DFT results

[PET-OMat-S (machine-learned potential)] AlBiFe2O6 [R3], +1.5% strain applied along the [0001] axis: average volume per atom = 11.5 A^3/atom